Calculated properties

We ran DFT-HSE06 on W5Si3 (I4/mcm) (r2SCAN structure) and found that its ρλ along the a axis at constant λ is 16.0 ×10⁻¹⁶ Ω m², its ρλ along the c axis at constant λ is 18.7 ×10⁻¹⁶ Ω m² and its constant-mean-free-path ρλ (harmonic mean over the three principal axes) is 16.8 ×10⁻¹⁶ Ω m².
When Cr3Si-type Mo₃Al (crystal structure from r2SCAN) is calculated with DFT-HSE06, the ρ₀λ product (constant mean free path approximation) is 14.2 ×10⁻¹⁶ Ω m².
When orthorhombic Y₃In₅ (Cmcm) (r²SCAN geometry, b < a < c setting) is calculated with DFT-HSE06, the ρλ along the a axis at constant λ is 21.3 ×10⁻¹⁶ Ω m², the b-axis ρ₀λ figure of merit in the constant-mean-free-path approximation is 31.1 ×10⁻¹⁶ Ω m², the ρλ along the c axis at constant λ is 22.3 ×10⁻¹⁶ Ω m² and the constant-mean-free-path ρλ (harmonic mean over the three principal axes) is 24.2 ×10⁻¹⁶ Ω m².
When monoclinic W₂NiP₃ (C2/m) (r2SCAN-optimized geometry with lattice parameters b < c < a) is calculated with r2SCAN+SOC, the constant-mean-free-path ρλ (harmonic mean over the three principal axes) is 23.3 ×10⁻¹⁶ Ω m².
When orthorhombic LaAl (Cmcm) (r²SCAN geometry, cell setting with c < b < a) is calculated with r2SCAN+SOC, the ρλ along the a axis at constant λ is 56.0 ×10⁻¹⁶ Ω m², the b-axis ρ₀λ figure of merit in the constant-mean-free-path approximation is 37.0 ×10⁻¹⁶ Ω m², the ρλ along the c axis at constant λ is 26.2 ×10⁻¹⁶ Ω m² and the constant-mean-free-path ρλ (harmonic mean over the three principal axes) is 36.1 ×10⁻¹⁶ Ω m².
We ran DFT-PBEsol on cubic Laves phase Al₂La (Fd3̄m) (crystal structure from r2SCAN) and found that its ρ₀λ product (constant mean free path approximation) is 15.8 ×10⁻¹⁶ Ω m².
When orthorhombic LuAlSi (Cmcm) (r²SCAN geometry, a < c < b setting) is calculated with DFT-r2SCAN, the ρλ along the a axis at constant λ is 12.5 ×10⁻¹⁶ Ω m², the b-axis ρ₀λ figure of merit in the constant-mean-free-path approximation is 30.3 ×10⁻¹⁶ Ω m², the ρλ along the c axis at constant λ is 20.5 ×10⁻¹⁶ Ω m² and the constant-mean-free-path ρλ (harmonic mean over the three principal axes) is 18.6 ×10⁻¹⁶ Ω m².
We ran DFT-HSE06 on FeB-type HfSi (Pnma) (remark: not checked against measurements) and found that its ρλ along the a axis at constant λ is 34.0 ×10⁻¹⁶ Ω m², its b-axis ρ₀λ figure of merit in the constant-mean-free-path approximation is 30.4 ×10⁻¹⁶ Ω m², its ρλ along the c axis at constant λ is 35.3 ×10⁻¹⁶ Ω m² and its product of bulk resistivity and electron mean free path, averaged over current directions, with constant mean free path is 33.1 ×10⁻¹⁶ Ω m².
We ran DFT-r2SCAN on LuNiGa2 (Cmcm) (r2SCAN structure, axes a < c < b) and found that its ρλ along the a axis at constant λ is 11.7 ×10⁻¹⁶ Ω m², its b-axis ρ₀λ figure of merit in the constant-mean-free-path approximation is 19.9 ×10⁻¹⁶ Ω m², its ρλ along the c axis at constant λ is 21.7 ×10⁻¹⁶ Ω m² and its constant-mean-free-path ρλ (harmonic mean over the three principal axes) is 16.5 ×10⁻¹⁶ Ω m².
We ran DFT-r2SCAN on ZrAl3-type Pd₃Tl (crystal structure from r2SCAN) and found that its ρλ along the a axis at constant λ is 37.6 ×10⁻¹⁶ Ω m², its ρλ along the c axis at constant λ is 43.0 ×10⁻¹⁶ Ω m² and its constant-mean-free-path ρλ (harmonic mean over the three principal axes) is 39.3 ×10⁻¹⁶ Ω m².
We ran r2SCAN+SOC on β-brass (CuZn) (Pm3̄m) (remark: not checked against measurements) and found that its ρ₀λ product (constant mean free path approximation) is 7.12 ×10⁻¹⁶ Ω m².